First-principles data

C2H4 on an otherwise clean Mo(110) surface, molecular adsorption, coverage 0.89 nm⁻²
functional: RPBE
remark: at best metastable, as a reacted form is lower in r2SCAN+rVV10
shortest bond from adsorbate C to surface Mo: 2.20 Å